formula; system; functional; remark; ²H quadrupole coupling e²qQ/h (C_Q), average magnitude over 24 sites [MHz]; minimum magnitude of the ²H quadrupolar coupling constant C_Q over 24 sites [MHz]; unsigned quadrupolar coupling C_Q of the ²H nucleus, greatest value among 24 sites [MHz]; 1σ dispersion in the magnitude of C_Q (e²qQ/h) for ²H over 24 sites [MHz]; size of the quadrupole coupling C_Q of ²H (mean over the 4 sites where it's bonded to 1 Ga) [MHz]; size of the quadrupole coupling C_Q of ²H (mean over the 3 sites where it's bonded to 2 Ga) [MHz]
amorphous InGaZnO4 with a low mass density of 5.24 g cm⁻³; H on metal at an O vacancy holding one H (charge +1); DFT (r2SCAN); "such values missed their lab check, which had only other elements; a learned potential made the glass; some sites aren't minima in HSE06; some sites include a lasting rearrangement of the glass"; 0.068; 0.044; 0.094; 0.014; 0.073; 0.073